Computed values

1. Ruddlesden-Popper O4SnSr2 in #139, tin antisite on the strontium site: HSE06 (remark: further charges may be stable) charge-state transition level (2+/0) referenced to the VBM 2.26 eV, charge-state transition level (2+/0) under the CBM 2.24 eV
2. Ba3BiO6Sr in #148, (01-12) surface, top layer a half-occupied layer of Ba2Sr2, then O, from the bulk band edges: r2SCAN electron affinity χ 1.12 eV